Calculated properties

r²SCAN + SOC run on FeRh5Ir2 (I4/mmm) finished: orbital moments (spins along [0 1 0.13], Fe) = 0.056 μB, orbital moments (spins along [0 1 0.13], Ir) = 0.008 μB, orbital moments (spins along a, Fe) = 0.047 μB, orbital moments (spins along a, Ir) = 0.002 μB
r²SCAN+rVV10 run on Ba8ZnN2 (C2/m) finished: quadrupole coupling size (N) = 0.076 MHz, highest NQR line (N) = 0.062 MHz
r²SCAN+rVV10 run on Mg2Sn2As3P (C2) finished: rms displacement along one axis at 298 K (Mg) = 0.119 Å, rms displacement along one axis at 298 K (Sn) = 0.102 Å, rms displacement along one axis at 298 K (As) = 0.105 Å, rms displacement along one axis at 298 K (P) = 0.103 Å
DFT (r2SCAN) run on diamond (C), neutral C vacancy, C-rich growth conditions finished: formation energy = 6.25 eV; vs experimental value: C (graphite, P63/mmc): vacancy formation energy = 7 eV
DFT (r2SCAN) run on FeCoAlSi (F-43m) (remark: The state that began with all its spins parallel has moments of quite other sizes, and lies 19 meV per spin above this order in r2SCAN, which is far less than in the model. So its spins don't follow the model, and none of these values can be relied on) finished: Neel temperature = 115 K, mean field temperature = 182 K, Curie Weiss temperature = -190 K, magnon bandwidth = 291 meV, fastest magnon speed = 110 km/s, slowest magnon speed = 53 km/s
r²SCAN+rVV10 run on C14H18Cl2HgN2 (P-4b2) finished: quadrupole coupling size (Hg) = 270 MHz, highest NQR line (Hg) = 135 MHz
DFT (r2SCAN) run on BaHf4(PO4)6 (R-3), at T = 300 K finished: median free path (heat carriers) = 5.8 nm, median lifetime (heat carriers) = 2.4 ps
DFT (r2SCAN) run on PtCu4Au4 (I4/mmm) finished: field gradient Vzz (Au) = -8.81 ×10²¹ V/m², field gradient's asymmetry (Au) = 0.06, quadrupole coupling size (Au) = 116 MHz, highest NQR line (Au) = 58.3 MHz
DFT (r2SCAN) run on InMo4S8 (F-43m) finished: electron density of states mass = 12 m_e, effective density of conduction states at 300 K = 1.1e+21 per cm³, distance to the next conduction band of its spin = 0.84 eV, distance to the conduction bottom of the other spin = 0.79 eV, hole density of states mass = 11 m_e
DFT (r2SCAN) run on LiSbS2 (C2/c) finished: rms displacement along one axis at 298 K (Li) = 0.246 Å, rms displacement along one axis at 298 K (Sb) = 0.124 Å, rms displacement along one axis at 298 K (S) = 0.147 Å
r²SCAN+U run on BiFe2InO6 (R3) finished: rms displacement at 298 K (Bi, c) = 0.075 Å, rms displacement at 298 K (Bi, perpendicular to c) = 0.078 Å, rms displacement at 298 K (Fe, c) = 0.071 Å, rms displacement at 298 K (Fe, perpendicular to c) = 0.068 Å, rms displacement at 298 K (In, c) = 0.072 Å, rms displacement at 298 K (In, perpendicular to c) = 0.066 Å
r²SCAN + SOC run on GdYO2Br2 (P4mm) finished: magnetic anisotropy constant = 0.27 MJ/m³, magnetic anisotropy energy = 0.21 meV per magnetic atom
r²SCAN+rVV10 run on Cs3Ca2Cl6 (I4/mmm) finished: net magnetic moment = 0.00 μB/atom
DFT (r2SCAN) run on Sc2Au2Zn (P4/mbm) finished: field gradient Vzz (Au) = 20.1 ×10²¹ V/m², field gradient's asymmetry (Au) = 0.50
G0W0 and the Bethe-Salpeter equation, for the lowest exciton, which may be dark or indirect run on BaCuSF (P4/nmm), r²SCAN-relaxed geometry finished: calculated optical gap = 2.90 eV; vs experimental value: band gap = 3.2 eV (P4/nmm, 298 K, bulk, undoped)
r²SCAN+rVV10 run on K2HgZrI6 (R3) finished: field gradient Vzz (Hg) = 5.72 ×10²¹ V/m², field gradient's asymmetry (Hg) = 0.00, quadrupole coupling size (Hg) = 53.5 MHz, highest NQR line (Hg) = 26.8 MHz